Simulation summary

DFT (PBEsol) predicts that CaFeNiSi2 (I-4m2) has a bulk modulus of 122 GPa.